First-principles data

crystal	case	functional	remark	result
AlCl₃ on clean amorphous InGaZnO₄	intact molecule, surface coverage 0.86 nm^-2	HSE06-D3//r2SCAN+rVV10	not checked against measurements; one small patch, and a learned potential made the glass; counts from the monomer, though the vapour can be largely dimers	adsorption energy E_ads (negative = exothermic) -3.99 eV
GaEt3 adsorbed on α-cristobalite SiO2(101) with 4.9 single silanols per nm²	intact molecule, surface coverage 0.61 nm^-2	ωB97M-V//r2SCAN+rVV10	the same calculation in r2SCAN+rVV10 missed its lab check	adsorption energy E_ads (negative = exothermic) -1.01 eV
GaCl3 adsorbed on bare α-Al2O3(0001)	coverage 0.73 per nm², intact	ωB97M-V//r2SCAN+rVV10	not checked against measurements; counts from the monomer, though the vapour can be largely dimers	adsorption energy E_ads (negative = exothermic) -4.57 eV
acetone adsorbed on amorphous HfO2 with 6.7 OH per nm²	intact molecule, surface coverage 0.84 nm^-2	RPBE-D3//r2SCAN+rVV10	not checked against measurements; one small patch, and a learned potential made the glass; a bond of the surface opens	adsorption energy E_ads (negative = exothermic) -0.67 eV
cyclic CH₂CH₂CH₂CH₂CH₂CH₂ adsorbed on the Ni(111) surface	-	RPBE//rev-vdW-DF2	the same calculation in rev-vdW-DF2 missed its lab check	E_ads (negative if bound) 0.37 eV; formation energy relative to CH₄(g) and H₂(g) 5.08 eV
AlH(N(CH3)2)2 adsorbed on Al-terminated γ-TiAl(110)	-	optB88-vdW//rev-vdW-DF2	the same calculation in rev-vdW-DF2 missed its lab check	E_ads (negative if bound) -2.86 eV; formation energy w.r.t. Al(s) + CH₄(g) + NH₃(g) + H₂(g) 0.52 eV
ZnMe2 adsorbed on fluorinated bixbyite In2O3(111), with 10.1 F per nm²	intact molecule, surface coverage 0.56 nm^-2	RPBE-D3//r2SCAN+rVV10	not checked against measurements; its spin isn't that in which it was relaxed; the gap nearly closes, so it's sensitive to the cell and method; one of several forms of this termination; at best metastable, as a reacted form is lower in r2SCAN+rVV10	adsorption energy E_ads (negative = exothermic) -0.77 eV
Mo(CO)₆/graphene (freestanding)	intact molecule, surface coverage 0.77 nm^-2	r2SCAN+rVV10	not checked against measurements	adsorption energy E_ads (negative = exothermic) -0.41 eV
InMe3 adsorbed on fluorinated wurtzite ZnO(10-10), with 11.9 F per nm²	intact molecule, surface coverage 0.75 nm^-2	ωB97M-V//r2SCAN+rVV10	not checked against measurements; partly dissociated, with a bond stretched by over 18%; the surface is metastable, as it has a lower form; at best metastable, as a reacted form is lower in r2SCAN+rVV10; a bond of the surface opens	adsorption energy E_ads (negative = exothermic) -1.29 eV
Ru(dmpd)2 adsorbed on Ru(0001) precovered with 3.8 NH per nm²	1.59 nm² cell, dmpd: 2,4-dimethylpentadienyl	RPBE//rev-vdW-DF2	the same calculation in rev-vdW-DF2 missed its lab check on clean surfaces	E_ads (negative if bound) 1.66 eV; change in adsorbate binding energy from the clean surface (positive = weakened, negative = strengthened) 0.75 eV
fluorine adatom on the Si-terminated (111) facet of C54-type TiSi₂ already carrying 17.6 adsorbed Si atoms per nm²	1.36 nm² surface supercell	optB88-vdW//rev-vdW-DF2	the same calculation in rev-vdW-DF2 missed its lab check on clean surfaces; the surface itself rearranges; the layer rearranges into a lower form than its reference; the layer has a lower arrangement that the search missed; the search may have missed a lower arrangement of the layer	E_ads (negative if bound) -5.76 eV; change in adsorbate binding energy from the clean surface (positive = weakened, negative = strengthened) -0.75 eV
TaCl5 adsorbed on Si(100)-(2×1), with one F on each dimer atom	coverage 0.85 per nm², intact	RPBE-D3//r2SCAN+rVV10	not checked against measurements	adsorption energy E_ads (negative = exothermic) -0.35 eV
HMe-amd adsorbed on Al/Ir-terminated IrAl(110)	HMe-amd: N,N'-dimethylacetamidine	optB88-vdW//rev-vdW-DF2	the same calculation in rev-vdW-DF2 missed its lab check	E_ads (negative if bound) -1.68 eV; E_f [CH₄(g)/NH₃(g)/H₂(g) reference] 2.81 eV
SiH₄ on β-Si₃N₄(0001) with 6.0 Cl and 6.0 NH per nm²	intact molecule, surface coverage 0.67 nm^-2	HSE06-D3//r2SCAN+rVV10	not checked against measurements	adsorption energy E_ads (negative = exothermic) -0.20 eV
Rh(CH3COCHCOCH3)3 adsorbed on the (211) face of rhodium	acac: acetylacetonate	rev-vdW-DF2	this method missed its lab check	E_ads (negative if bound) -2.83 eV; formation energy w.r.t. Rh(s) + CH₄(g) + H₂O(g) + H₂(g) 13.89 eV
Mo(C₆H₆)₂* on NH-precovered Mo(110), 9.1 NH nm⁻²	1.75 nm² surface supercell	RPBE//rev-vdW-DF2	the same calculation in rev-vdW-DF2 missed its lab check on clean surfaces; the layer rearranges into a higher form than its reference, and a lower one may exist	E_ads (negative if bound) 0.80 eV; change in adsorbate binding energy from the clean surface (positive = weakened, negative = strengthened) 0.97 eV
CF2CO adsorbed on Ir(211)	-	optB88-vdW//rev-vdW-DF2	the same calculation in rev-vdW-DF2 missed its lab check	E_ads (negative if bound) -3.28 eV; formation energy relative to H₂O(g), CH₄(g), HF(g) and H₂(g) 3.28 eV
atomic H adsorbate on a free-standing single layer of MoSe₂	θ = 0.66 nm⁻²	HSE06-D3//r2SCAN+rVV10	not checked against measurements	adsorption energy E_ads (negative = exothermic) -1.10 eV; adsorption energy per half H₂ molecule consumed, free H₂ as reference 1.17 eV
WOI2 adsorbed on W(110)	-	optB88-vdW//rev-vdW-DF2	the same calculation in rev-vdW-DF2 missed its lab check; some starts fell apart, so it may be short-lived	E_ads (negative if bound) -6.01 eV; formation energy w.r.t. W(s) + HI(g) + H₂O(g) + H₂(g) -4.82 eV
Ta(NMe2)5 adsorbed on bare NiAl(110)	intact molecule, surface coverage 1.08 nm^-2	vdW-DF2	the same calculation in r2SCAN+rVV10 missed its lab check	adsorption energy E_ads (negative = exothermic) -0.86 eV
Ti(OiPr)4 adsorbed on bare NiSi(010), in the setting Pnma, whose b is the shortest axis	intact molecule, surface coverage 0.44 nm^-2	r2SCAN+rVV10	not checked against measurements; partly dissociated, with a bond stretched by over 18%; the thin slab distorts; the surface is metastable, as it has a lower form	adsorption energy E_ads (negative = exothermic) -3.59 eV
hydroxylated anatase TiO₂(001) (4.7 terminal OH per nm²) with adsorbed BH₃	intact molecule, surface coverage 0.78 nm^-2	HSE06-D3//r2SCAN+rVV10	not checked against measurements; the real surface's reconstruction is left out; counts from the monomer, though the vapour can be largely dimers; at best metastable, as a reacted form is lower in r2SCAN+rVV10	adsorption energy E_ads (negative = exothermic) -1.34 eV
acetic acid on the clean MgO(100) surface	intact molecule, surface coverage 0.71 nm^-2	RPBE-D3//r2SCAN+rVV10	at best metastable, as a reacted form is lower in r2SCAN+rVV10	adsorption energy E_ads (negative = exothermic) -0.52 eV
hexafluoroacetylacetone (enol) adsorbed on fluorinated β-Ga2O3(010), with 2.9 terminal F and 8.7 bridging F per nm²	intact molecule, surface coverage 0.73 nm^-2	HSE06-D3//r2SCAN+rVV10	not checked against measurements; the surface is metastable, as it has a lower form	adsorption energy E_ads (negative = exothermic) -1.25 eV
iPrOH adsorbed on a free monolayer of MoS2	coverage 0.72 per nm², intact	HSE06-D3//r2SCAN+rVV10	not checked against measurements	adsorption energy E_ads (negative = exothermic) -0.41 eV
HfCl₄ on the clean SrO-terminated tetragonal SrTiO₃(001) surface	intact molecule, surface coverage 0.83 nm^-2	r2SCAN+rVV10	not checked against measurements; the real surface's reconstruction is left out; a bond of the surface opens	adsorption energy E_ads (negative = exothermic) -4.56 eV
MoH2Cp2 adsorbed on Si-terminated Mo3Si(110)	-	RPBE//rev-vdW-DF2	the same calculation in rev-vdW-DF2 missed its lab check	E_ads (negative if bound) 0.24 eV; formation energy w.r.t. Mo(s) + CH₄(g) + H₂(g) 13.36 eV
Mo(N(CH3)2)4 adsorbed on Si-terminated tetragonal MoSi2(112) precovered with 15.7 Si per nm²	1.65 nm² surface supercell	RPBE//rev-vdW-DF2	the same calculation in rev-vdW-DF2 missed its lab check on clean surfaces; the surface itself rearranges; the layer rearranges into a lower form than its reference; an adsorbed state may be short-lived; the search may have missed a lower arrangement of the layer; the layer is metastable	E_ads (negative if bound) -0.32 eV
N2H4 adsorbed on bare cubic TaN(100), distorted	coverage 0.65 per nm², intact	r2SCAN+rVV10	this method missed its lab check; the thin slab distorts; the surface is metastable, as it has a lower form	adsorption energy E_ads (negative = exothermic) -1.85 eV